DFT results

tetragonal In2Ag2Ba (100) surface in P4/nmm, film thickness 9.5 Å by hybrid DFT (HSE06) → calculated energy gap 0.00 eV